Computed values

* an adlayer of CO on Si-terminated TiSi(210) (axes b < c < a), 0.97 nm² cell: rev-vdW-DF2 work function (1.0 per nm²) 4.84 eV, mean Bader charge per adsorbate (1.0 per nm²) -0.98 e, work function (2.1 per nm²) 5.07 eV, mean Bader charge per adsorbate (2.1 per nm²) -0.96 e, work function (4.1 per nm²) 5.43 eV, mean Bader charge per adsorbate (4.1 per nm²) -0.46 e
* O-adsorbed Cu(111) (θ = 6.1 O/nm², initially adsorbate-free surface), cell area 0.66 nm²: r2SCAN+rVV10 (remark: this method missed its lab check on level shifts) work function 6.45 eV, change in work function from the unmodified surface 1.50 eV
* Os (P6<sub>3</sub>/mmc), isolated [0001] wire in vacuum, 0.64 nm in diameter,, 10 atoms per period: RPBE on rescaled r2SCAN geometries (remark: this method missed its lab check on elements' work functions) work function 4.56 eV
* Al-terminated Al<sub>3</sub>Ta(110) with an adlayer of I atoms, A = 1.4 nm²: rev-vdW-DF2 work function (0.7 per nm²) 4.31 eV, mean Bader charge per adsorbate (0.7 per nm²) -0.72 e, work function (1.4 per nm²) 4.53 eV, mean Bader charge per adsorbate (1.4 per nm²) -0.70 e, work function (2.9 per nm²) 4.75 eV, mean Bader charge per adsorbate (2.9 per nm²) -0.69 e
* bare W(110), full inhibitor layer of N,N-dimethylaniline (bound by PhNMe2 → C8H10N* + ½ H2), 1.48 nm² cell, 2.0 molecules per nm²: r2SCAN+rVV10 work function 2.73 eV
* an adlayer of acac on Si-terminated IrSi(011) (axes b < a < c), 1.57 nm² cell, acac: acetylacetonate: rev-vdW-DF2 work function (0.6 per nm²) 4.73 eV, mean Bader charge per adsorbate (0.6 per nm²) -1.60 e, work function (1.3 per nm²) 4.55 eV, mean Bader charge per adsorbate (1.3 per nm²) -1.62 e, work function (1.9 per nm²) 3.75 eV, mean Bader charge per adsorbate (1.9 per nm²) -1.24 e
* initially bare Mo(100), after adsorbing 15.2 S per nm², 0.79 nm² cell: r2SCAN+rVV10 (remark: a rebuilt layer, which a real surface needn't reach; r2SCAN+rVV10's magnetism here may be an artefact; this method missed its lab check on level shifts) work function 5.27 eV, change in work function from the unmodified surface 1.12 eV
* NH<sub>3</sub> adlayer on the Ni(111) surface, A = 0.85 nm²: rev-vdW-DF2 (remark: at best metastable in rev-vdW-DF2) work function (7.1 per nm²) 2.52 eV, mean Bader charge per adsorbate (7.1 per nm²) -0.03 e
* coherent epitaxial Zn film on Ir(100), θ = 3 ML: r2SCAN+rVV10 work function 4.60 eV, shortest distance from the first layer to substrate Ir 2.66 Å, Bader charge per atom of the first layer 0.30 e, magnitude of the top layer's Hirshfeld spin moment per atom 0.00 μB
* CH<sub>3</sub>C-covered Si-terminated CoSi<sub>2</sub>(111), A = 1.12 nm²: rev-vdW-DF2 (remark: the surface itself rearranges; lies above a mixture of thinner and denser layers in rev-vdW-DF2) work function (2.7 per nm²) 4.15 eV, mean Bader charge per adsorbate (2.7 per nm²) -1.05 e, work function (4.5 per nm²) 3.99 eV, mean Bader charge per adsorbate (4.5 per nm²) -1.33 e
* NH adsorbed on Al-terminated γ-TiAl(110), A = 1.37 nm²: rev-vdW-DF2 work function (0.7 per nm²) 4.12 eV, mean Bader charge per adsorbate (0.7 per nm²) -1.52 e, work function (2.2 per nm²) 3.85 eV, mean Bader charge per adsorbate (2.2 per nm²) -1.54 e, work function (4.4 per nm²) 3.44 eV, work function (6.6 per nm²) 3.16 eV
* one Rh atom on free-standing monolayer 1H-NbS2 with one S vacancy in the upper face, where it lands from above, in a periodic sheet of 47 atoms: rev-vdW-DF2 work function (on the atom's side) 6.07 eV
* pseudomorphic Ti on W(100), 2 monolayers: r2SCAN+rVV10 (remark: the slab's magnetism may be an artefact) work function 3.27 eV, shortest distance from the first layer to substrate W 2.75 Å, Bader charge per atom of the first layer 0.78 e, magnitude of the top layer's Hirshfeld spin moment per atom 0.00 μB, top layer's d-band centre relative to the Fermi level 1.20 eV
* Ru (P6<sub>3</sub>/mmc), unsupported (0001) film with a thickness of 1.71 nm, made, 8-layer slab: PBEsol on rescaled r2SCAN geometries (remark: this method missed its lab check on elements' work functions) work function 5.12 eV
* CH<sub>3</sub> adlayer on the Rh(111) surface, A = 1.01 nm²: rev-vdW-DF2 work function (7.0 per nm²) 4.25 eV, mean Bader charge per adsorbate (7.0 per nm²) -0.21 e, work function (7.9 per nm²) 4.34 eV, mean Bader charge per adsorbate (7.9 per nm²) -0.20 e, work function (8.9 per nm²) 4.54 eV, mean Bader charge per adsorbate (8.9 per nm²) -0.18 e
* N adlayer on the mixed Al/Co-terminated CoAl(110) surface, A = 0.91 nm²: rev-vdW-DF2 (remark: the surface itself rearranges) work function (11.0 per nm²) 4.62 eV, mean Bader charge per adsorbate (11.0 per nm²) -1.82 e, work function (13.2 per nm²) 4.55 eV, mean Bader charge per adsorbate (13.2 per nm²) -1.78 e
* Co (P6<sub>3</sub>/mmc), isolated [2-1-10] wire in vacuum, 0.46 nm in diameter,, 4 atoms per period: PBEsol (remark: this method missed its lab check on elements' work functions) work function 4.37 eV
* AlIr (Pm-3m), isolated [110] wire in vacuum, 0.98 nm in diameter,, 24 atoms per unit cell, composition Al<sub>12</sub>Ir<sub>12</sub>: r2SCAN (remark: this method missed its lab check on elements' work functions) work function 4.50 eV
* Au (Fm-3m), unsupported (110) film with a thickness of 1.17 nm, made, 8-layer slab: RPBE on rescaled r2SCAN geometries (remark: this method missed its lab check on elements' work functions) work function 4.84 eV
* NH<sub>3</sub>-covered Si-terminated ZrSi<sub>2</sub>(021) (c < a < b setting), A = 0.92 nm²: rev-vdW-DF2 work function (4.4 per nm²) 2.91 eV, mean Bader charge per adsorbate (4.4 per nm²) -0.05 e, work function (5.5 per nm²) 2.70 eV, mean Bader charge per adsorbate (5.5 per nm²) -0.07 e, work function (6.6 per nm²) 2.60 eV, mean Bader charge per adsorbate (6.6 per nm²) -0.09 e
* coherent epitaxial Mo film on Ir(100), θ = 3 ML: r2SCAN+rVV10 work function 4.61 eV, shortest distance from the first layer to substrate Ir 2.70 Å, Bader charge per atom of the first layer 0.46 e, magnitude of the top layer's Hirshfeld spin moment per atom 0.00 μB, top layer's d-band centre relative to the Fermi level -0.18 eV
* Ag (Fm-3m), isolated [100] wire in vacuum, 1.55 nm in diameter,, 45 atoms per period: r2SCAN (remark: this method missed its lab check on elements' work functions) work function 4.15 eV
* adlayer of chd on Al-terminated RuAl(100), 1.61 nm² cell, chd: 1,3-cyclohexadiene: rev-vdW-DF2 work function (0.6 per nm²) 3.46 eV, mean Bader charge per adsorbate (0.6 per nm²) -1.58 e, work function (1.2 per nm²) 3.52 eV, mean Bader charge per adsorbate (1.2 per nm²) -1.57 e, work function (1.9 per nm²) 3.58 eV, mean Bader charge per adsorbate (1.9 per nm²) -1.56 e
* adlayer of atomic N on N-terminated ε-TaN(10-11), A = 1.12 nm²: rev-vdW-DF2 (remark: the surface itself rearranges; a forced packing, past saturation) work function (11.6 per nm²) 5.51 eV, mean Bader charge per adsorbate (11.6 per nm²) -0.98 e
* coherent epitaxial Ir film on Pt(111), θ = 3 ML: r2SCAN+rVV10 (remark: the slab's magnetism may be an artefact) work function 5.51 eV, shortest distance from the first layer to substrate Pt 2.75 Å, Bader charge per atom of the first layer 0.05 e, magnitude of the top layer's Hirshfeld spin moment per atom 0.00 μB, top layer's d-band centre relative to the Fermi level -2.16 eV
* Ir(111), with a quarter layer of O in fcc hollows (2×2), cell area 1.02 nm²: RPBE//r2SCAN+rVV10 work function 5.43 eV
* surface-bound NO on the Si-terminated (112) plane of tetragonal-phase WSi<sub>2</sub>, A = 1.24 nm²: rev-vdW-DF2 work function (0.8 per nm²) 4.78 eV, mean Bader charge per adsorbate (0.8 per nm²) -2.24 e
* an adlayer of CN on Al/Rh-terminated RhAl(110), 1.01 nm² cell: rev-vdW-DF2 (remark: the surface itself rearranges; lies above a mixture of thinner and denser layers in rev-vdW-DF2; may be far too high, as forms that rebuild the surface were set aside) work function (9.9 per nm²) 8.56 eV, mean Bader charge per adsorbate (9.9 per nm²) -0.75 e
* δ-Ni<sub>2</sub>Si(100) (axes b < a < c), Ni-terminated, with an atomic C adlayer, A = 1.05 nm²: rev-vdW-DF2 work function (1.0 per nm²) 5.13 eV, mean Bader charge per adsorbate (1.0 per nm²) -1.01 e
* MoP (P-6m2), isolated [10-10] wire in vacuum, 1.2 nm in diameter,, 44 atoms per unit cell, composition Mo<sub>22</sub>P<sub>22</sub>: PBEsol on rescaled r2SCAN geometries (remark: this method missed its lab check on elements' work functions) work function 4.41 eV
* an adlayer of atomic F on Si/Ti-terminated C54-TiSi2(131) (axes a < b < c), 1.11 nm² cell: rev-vdW-DF2 work function (12.7 per nm²) 6.66 eV, mean Bader charge per adsorbate (12.7 per nm²) -0.78 e
* pseudomorphic Cu on Fe(110), 2 monolayers: r2SCAN+rVV10 work function 4.67 eV, shortest distance from the first layer to substrate Fe 2.49 Å, Bader charge per atom of the first layer -0.08 e, magnitude of the top layer's Hirshfeld spin moment per atom 0.00 μB, top layer's d-band centre relative to the Fermi level -2.55 eV